Calculated properties

1. aqueous cleavage of the Si-O bond of Si(CH=CH2)(OH)2-OSiH3 (a cluster model of a low-k film or a silane's monolayer) by water (helped by H3PO4), explicit solvation by 3 further H2O, 1 mol dm⁻³ etchant, by an associative mechanism: r²SCAN-D4/SMD//B3LYP-D4 (remark: this method missed its lab check) Gibbs free energy of the product complex relative to the separated reactants at 25 °C 24.8 kJ mol⁻¹
2. H3O⁺-assisted HF cleavage of the Si–O bond in SiF3–OPO(OH)2 (PSG cluster model) in aqueous solution, microsolvated by 3 additional H2O, c(preassociated etchant) = 1 mol/L, associative path: LC-ωPBE-D3(BJ)/SMD//B3LYP-D4 (remark: this method missed its lab check) Gibbs free energy of the product complex relative to the separated reactants at 25 °C -18.0 kJ mol⁻¹